Computed values

Al3NiNb2 (#194) / r²SCAN / density of electronic states g(E) within roughly 0.4 eV on either side of the Fermi level 0.460 states/eV per atom
Ag3Y2Ba (#123) / r²SCAN / cell volume per atom 27 Å³ per atom
GaIn4NAs4 (#82) / PET-OMAD-S (machine-learned potential) / C44 39.97 GPa / Poisson's ratio (Hill) 0.299 / Vickers hardness predicted by an empirical model 4.554 GPa / polycrystalline longitudinal sound velocity 4.255 km s⁻¹ / polycrystalline transverse sound velocity 2.278 km s⁻¹ / θ_D^el 262.3 K
Rh6NbHf (#123) / BEEF-vdW / density of electronic states g(E) within roughly 0.2 eV on either side of the Fermi level 0.716 states/eV per atom